Calculated properties

We ran r²SCAN+D3(BJ) on Mg₄Sc₄Sn₄PN₁₁ (space group P1, triclinic) (dopants far apart) and found that its pair interaction energy (negative = attractive) is -0.695 eV.